Calculated properties

gaseous SiHF2Br, name: bromodifluorosilane / binary-encounter-Bethe (BEB) theory on Hartree-Fock orbitals with an ωB97M-V threshold (remark: not checked against measurements) / σ_max (total electron-impact ionization): 8.03 Å² / electron energy at the ionization cross section maximum: 82 eV